Calculated properties

DFT (r2SCAN) gives Hf1 O8 Sn1 Ti2 [Imm2] a Sn–neighbour distance averaged over the 6 closest atoms of 2.060 Å. DFT (PBE) predicts that Ge1 O8 Si1 Sn2 [C2/m] has a Sn–neighbour distance averaged over the 6 closest atoms of 2.067 Å. DFT (PBEsol) predicts that Ge4 N8 Si1 Sn1 [C2/m] has a Sn–neighbour distance averaged over the 6 closest atoms of 2.100 Å and a Si–neighbour distance averaged over the 6 closest atoms of 1.941 Å.